Simulation summary

Ga$_{2}$SbSeBr in Pmn2$_{1}$
functional: HSE06
computed E$_{gap}$: 1.25 eV

Ca$_{3}$CTe in Pm$\bar{3}$m
functional: a learned potential, on a structure that the potential relaxed and DFT didn't
equilibrium volume V$_{0}$ from ML force field relaxation only (no DFT relaxation): 25.01 Å^3/atom
ΔE$_{f}$ with both energy and relaxation from an ML potential instead of DFT: -0.664 eV/atom
ML-potential decomposition energy (negative if stable, structure relaxed by the potential and not by DFT): 175 meV/atom

CsTl(IO₃)₂ in R3m
functional: r2SCAN, of the electrons alone, at long wavelengths
index of refraction: 1.922
n$_{max}$ − n$_{min}$: 0.144

rock-salt LaS in Fm$\bar{3}$m
functional: r2SCAN+rVV10
net magnetic moment μ: 0.00 μB per atom

orthorhombic CaRbF$_{3}$
functional: r2SCAN
electronic dielectric permittivity ε$_{el}$ (r2SCAN meta-GGA): 2.09

Co$_{2}$GdB$_{2}$C in I4/mmm
functional: r2SCAN
theoretical density: 7.85 g/cm3
energy above the convex hull of competing phases: 41 meV/atom
atomization energy per atom: 5.96 eV/atom
total density of states (TDOS) at E$_{F}$: 0.37 per eV per atom

KPbSnH in P3m1
functional: r2SCAN+rVV10
net magnetic moment μ: 0.00 μB per atom

GaCa$_{3}$N$_{3}$ in Imm2
functional: r2SCAN
ΔE$_{f}$: -0.94 eV/atom